Simulation summary

intermetallic CaNi2Rh3 [#191] by DFT (r2SCAN) → total magnetic moment per atom 0.00 μB per atom
In2SiF6 [#164] by DFT (r2SCAN) → total magnetic moment per atom 0.00 μB per atom
NiZr4Te8 [P-3m1] by DFT (r2SCAN) → total magnetic moment per atom 0.00 μB per atom
strontium gallium oxide SrGa4O7 [#176] by DFT (r2SCAN) → total magnetic moment per atom 0.00 μB per atom
Mg3ZnO3(OH)F [#164] by HSE06+D3 → total magnetic moment per atom 0.00 μB per atom
thortveitite-type Mn2P2O7 by r2SCAN+U → total magnetic moment per atom 0.00 μB per atom
Sr5CaSi2O10 [#124] by hybrid DFT (HSE06) → total magnetic moment per atom 0.00 μB per atom
Ca3ZnFe12Ti16O48 [#8] by r2SCAN+U (remark: the magnetic order is undecided) → total magnetic moment per atom 0.60 μB per atom
TlErZnS3 [R-3m] by r2SCAN+rVV10 (remark: 4f moments left out) → total magnetic moment per atom 0.00 μB per atom
AlSbO4 [#14] by PBE0 → total magnetic moment per atom 0.00 μB per atom
Cs16Ag7Bi8InBr48 [I4/m] by HSEsol → total magnetic moment per atom 0.00 μB per atom
silver platinum oxide AgPtO3 [#65] by DFT (r2SCAN) → total magnetic moment per atom 0.00 μB per atom
LaAlO3 [Imma] by DFT (r2SCAN) → total magnetic moment per atom 0.00 μB per atom
KTa3Si6N12 [#189] by DFT (r2SCAN) → total magnetic moment per atom 0.00 μB per atom
NaLi6MgV8B18F2 [#156] by DFT (r2SCAN) → total magnetic moment per atom 0.00 μB per atom
double perovskite Sr2TmSbO6 by DFT (r2SCAN) (remark: 4f moments left out) → total magnetic moment per atom 0.00 μB per atom
Y4Te4I [#87] by DFT (r2SCAN) → total magnetic moment per atom 0.00 μB per atom
lutetium bismuth indium sulfide Lu2BiInS6 [#12] by r2SCAN+rVV10 → total magnetic moment per atom 0.00 μB per atom
MgFeRu3Os2Al2Si7 [#2] by r2SCAN+rVV10 → total magnetic moment per atom 0.00 μB per atom
LiTiO(AsO4) [#62] by DFT (r2SCAN) → total magnetic moment per atom 0.00 μB per atom
intermetallic TiNiPt3Zn3 [#6] by DFT (r2SCAN) → total magnetic moment per atom 0.00 μB per atom
potassium chromium telluride KCr2Te4 [#59] by r2SCAN+rVV10 (remark: the magnetic order is undecided) → total magnetic moment per atom 0.79 μB per atom
black dioptase (CuSiO3) [R-3] by DFT (r2SCAN) → total magnetic moment per atom 0.00 μB per atom
intermetallic Hf2Co3Ga [#194] by DFT (r2SCAN) → total magnetic moment per atom 0.00 μB per atom